DFT results

crystal, space group, functional, result
rhombohedral K₂LiAlF₆, R3̄m, HSE06, calculated least direct gap 9.92 eV
tetragonal Fe₆NiZnC, I4̄m2, r²SCAN, density 7.71 g/cm³; energy above competing phases 158 meV/atom; cohesive energy 4.54 eV/atom; states at Fermi level 0.88 per eV per atom
orthorhombic Ba₂PtH₆, Cmce, r²SCAN, volume 16 Å³/atom
trigonal RbLiCrO₄, P31c, the RPA on formation and cohesion (on PBEsol's orbitals), cohesive energy by the RPA 4.28 eV per atom; formation energy by the RPA -2.06 eV per atom